At the r²SCAN+rVV10 level, Pb2ZnO2Br2 [C2/m] shows a mean distance from the Br site to its 2 nearest neighbours of 2.842 Å.